Simulation summary

Crystal	Symmetry	Functional	Remark	Heat of formation [eV per atom]
hexagonal La6In2Sb	P-62m	DFT-LDA	doubtful: it includes the strain energy of another functional's geometry	-0.52
monoclinic HfSTe	P2/m	r²SCAN+rVV10	-	-1.41